Computed values

| formula | symmetry | case | method | remark | Fermi-contact hyperfine coupling a for silicon-29 [MHz] | axial component b of the ²⁹Si hyperfine tensor (A∥ = a + 2b) [MHz] |
|---|---|---|---|---|---|---|
| 4H-silicon carbide | #186 | complex formed by a vanadium substitutional on Si and a Mg substitutional on Si, 4H polytype, charge 0, spin 1/2, on the hexagonal site of Si and the quasi-cubic site of Si, about C1 symmetry, nucleus: Si with 4 C at 1.86 to 1.89 Å, 1.86 Å from the atom with the most spin | PBEsol on HSE06 geometries | the isotropic part lacks core polarization | 14.9 | -0.16 |